Calculations on the V₂LiN₃ (001) surface (Cmcm) with r2SCAN yield a WF of 3.92 eV. With r2SCAN, we obtain for Ga₂SiTe (I4̄2d) a compression modulus of 57 GPa. Calculations on the (111) surface of Zr7Pt10 (Cmce) with r2SCAN yield a surface energy γ of 1.97 J m⁻². Calculations on the InTa₃ (110) surface (Pm3̄n) with r2SCAN (remark: on (110), next to Ta) yield a r2SCAN energy of H₂O fragments coadsorbed on neighboring sites of -2.91 eV. With r2SCAN, we obtain for the InLaCa (112̄4) surface (P6₃/mmc) a WF of 3.05 eV. With r2SCAN, we obtain for Al₃CuLa (I4mm) an RMS Fermi velocity v_F,rms of 7.02 10⁵ m/s, a plasma frequency along the a axis of 4.56 eV, an ω_p (E ∥ b) of 4.56 eV and a plasma frequency ω_p along c of 3.77 eV. With r2SCAN, we obtain for interstitial C in Nb10Ge7 (P-31m) a C binding energy (one added atom) of 0.01 eV, a ΔV on adding one C atom of 2.5 Å^3 and a change in total magnetic moment of the cell on adding one C atom of 0.00 μ_B. With HSE06, we obtain for Ag2MgGeS4 (I-4) a calculated smallest direct band-gap energy E_g,dir of 2.46 eV, a calculated E_g (with SOC) of 2.45 eV, a ρ_calc of 4.05 g/cm3 and an energy above the lowest-energy combination of other phases of -14 meV/atom. With HSE06, we obtain for AgMgGaTe3 (Cm) a calculated E_g of 1.05 eV. With r2SCAN, we obtain for TiPb₄O₁₀ (P1̄) a net magnetization of 0.00 μB/atom. With r2SCAN, we obtain for BiNaS₂ (R3̄m) a r2SCAN high-frequency relative permittivity of 7.69. With r2SCAN+rVV10, we obtain for Y2PS (I41/amd) a Wulff-shape surface energy Σγ_hkl A_hkl/ΣA_hkl of 0.94 J m⁻², a surface area fraction of the dominant form on the equilibrium crystal shape of 62 %, a flatness of the Wulff polyhedron of 1, an elongation of the equilibrium crystal shape of 1.02, a sphericity (Wulff construction) of 0.81 and an energy of formation of a 5 nm nanocrystal of -1.985 eV atom⁻¹.